DFT results

formula & symmetry & method & mean ε2 over 800–2500 nm (interband only, no Drude term) \\
\hline
Pt$_9$GaAl$_2$ intermetallic & P4/mmm, No. 123 & r2SCAN & 21 \\